We ran hybrid DFT (HSE06) on the neutral Se_Cu defect (next to 1 Cu, 2 S, 2 Se and 2 Zr) in Cu2ZrSSeTe [No. 2] (supercell of 24 atoms) and found that its theoretical widest gap near the Fermi level is 0.911 eV and its theoretical gap between filled and empty levels is 0.000 eV.
When the neutral Vac_K defect (site 2 of 2) in K2TlSbCl6 [No. 146] (supercell of 30 atoms) is calculated with DFT (r2SCAN) (remark: doubtful: the moment doesn't fit the electron count, so bands are partly filled on this k-mesh), the net spin moment of the cell is 0.778 μB and the largest spin moment on one atom is 0.154 μB.
We ran N12 on the Cr-Ni compound Cr4Ni [No. 69] (remark: doubtful: it includes the strain energy of another functional's geometry) and found that its formation energy is 0.05 eV per atom.
We ran HISS on KLiPdCl6 [P312] and found that its theoretical band gap is 3.31 eV.
When the neutral Ni_i defect in Y-Ni-Al compound Y3NiAl3 [No. 2] (supercell of 28 atoms) is calculated with DFT (r2SCAN), the density of states within about 0.4 eV of the Fermi level is 0.755 states/eV per atom.
We ran DFT-PBEsol on strontium manganese rhenium silicide (Sr4Mn3ReSi4) [No. 121] and found that its Poisson's ratio (Hill average) is 0.182, its longitudinal speed of sound in a polycrystal is 3.531 km/s, its transverse speed of sound in a polycrystal is 2.200 km/s and its elastic Debye temperature is 253.2 K.
We ran DFT (r2SCAN) on Ba substituting for K (10-fold site) in K3PdH5 [P4/mbm] (1 in 12) and found that its substitution energy is -0.15 eV.
We ran r²SCAN+D3(BJ) on the As_Se defect (site 3 of 4) in Hf3TiSe4Te4 [No. 156] (substituted fraction x = 1/12) and found that its substitution energy is 1.72 eV.
We ran DFT (r2SCAN) on Ti4RuPd [P4/mmm] and found that its lattice constant a is 3.079 Å, its lattice constant c is 9.830 Å, its density is 7.109 g/cm³, its mean distance to the nearest neighbour is 2.693 Å and its shortest distance between two atoms is 2.655 Å.
We ran DFT (r2SCAN) on scandium cobalt silicide (Sc2Co2Si) [No. 15] and found that its shortest distance between two atoms is 2.302 Å.
When the W_Cr defect in quadruple perovskite YCr4Cu3O12 (substituted fraction x = 1/8) is calculated with DFT (r2SCAN) (remark: doubtful), the substitution energy is -1.67 eV.
When the ordered Mg0.2Cd0.8S(11-20) surface [No. 160] (d_slab = 6.2 Å) is calculated with DFT (r2SCAN), the theoretical smallest direct gap is 2.400 eV.
When the (110) facet of Sc-Zr-Ir-Ag compound ScZrIrAg [No. 216] (d_slab = 4.7 Å) is calculated with DFT (r2SCAN), the density of states within about 0.2 eV of the Fermi level is 0.944 states/eV per atom.
When the As_Se defect (site 2 of 7) in GeGa4Se7 [No. 7] (substituted fraction x = 1/28) is calculated with DFT (LDA), the net spin moment of the cell is 1 μB and the largest spin moment on one atom is 0.541 μB.
When the S_Se defect (next to 2 Hf and 1 Te) in a sheet of HfTeSe4 (substituted fraction x = 1/24) is calculated with AM05, the theoretical widest gap near the Fermi level is 1.072 eV and the theoretical gap between filled and empty levels is 1.072 eV.
When the (010) facet of barium scandium gold sulfide (BaScAuS3) [No. 11] (d_slab = 7.8 Å) is calculated with hybrid DFT (HSE06), the theoretical band gap is 2.92 eV.
We ran WC on CaZnSi2N4 [No. 82] and found that its volume is 11.2 Å³ per atom.
We ran hybrid DFT (HSE06) on the CsTlTeSe2(010) surface [No. 12] (d_slab = 8.1 Å) and found that its electron affinity is 3.54 eV.
We ran HSE03+SOC on the (010) facet of Sr-Pt-Zn compound SrPtZn [No. 62] (d_slab = 6.7 Å) and found that its theoretical band gap is 0.00 eV.
We ran hybrid DFT (HSE06) on the (11-20) surface of CdZn3S2Te2 [P3m1] (8.3 Å film) and found that its ionization energy is 6.02 eV.
When In2HfSiO7 [No. 8] is calculated with MACE-MPA-0 (machine-learned potential), the shear modulus (Hill average) is 41.31 GPa, the Young's modulus (Hill average) is 110.4 GPa, the highest zone-centre vibration of the computed cell is 970.9 cm⁻¹, the Poisson's ratio (Hill average) is 0.336, the longitudinal speed of sound in a polycrystal is 5.331 km/s and the transverse speed of sound in a polycrystal is 2.651 km/s.
When the D022 niobium trialuminide(100) surface (d_slab = 3.8 Å) is calculated with TM (remark: doubtful: it includes the strain energy of another functional's geometry), the surface energy is 2.39 J/m².
When the neutral Vac_As defect (7-fold site) in scandium arsenide (Sc3As2) [No. 62] (supercell size: 40 atoms, chemical potential limit: As-rich) is calculated with SG4 (remark: doubtful: it includes the strain energy of another functional's geometry), the formation energy is 4.14 eV.
When Fe4Si5Ge3 [C2] is calculated with DFT (r2SCAN), the volume is 15.2 Å³ per atom.
When the Li_Cd defect (site 7 of 7) in Cd7Se5Te2 [No. 160] (substituted fraction x = 1/21) is calculated with r²SCAN+D3(BJ)-ATM, the substitution energy is -0.14 eV.
When a neutral Ga-on-Al antisite in MgGaAlSe3Te [P1] (35-atom cell, from the pure elements) is calculated with DFT (r2SCAN), the formation energy is 0.71 eV.
We ran DFT (LDA) on W substituting for Sc (site 2 of 2) in Sc4C2Bi [R-3m] (6.25% W) and found that its density of states within about 0.4 eV of the Fermi level is 0.649 states/eV per atom.
When the (11-20) facet of titanium monoselenide (TiSe) [No. 187] (d_slab = 10.1 Å) is calculated with SevenNet-l3i5 (machine-learned potential), the surface energy is 0.89 J/m².
When a (110)-cut slab of Sc-Pd compound ScPd (~9 Å thick, outermost Sc replaced by Hf) is calculated with DFT (LDA), the work function is 3.46 eV.
We ran DFT (r2SCAN) on Cs4SeSO6 [P3m1] and found that its energy of mixing from Cs2SO3 and Cs2SeO3 in the P-3m1 structure is 0.996 meV/atom.
We ran hybrid DFT (HSE06) on ordered CdS0.75Te0.25 [No. 115] and found that its theoretical widest gap near the Fermi level is 1.405 eV and its theoretical gap between filled and empty levels is 1.405 eV.
We ran PBEsol+DMFT on the (010) facet of Mn-Fe-Al compound MnFe6Al5 [No. 65] (d_slab = 12.0 Å) and found that its largest lasting moment of a d shell in the paramagnet is 2.201 μB and its largest instantaneous moment of a d shell is 2.739 μB.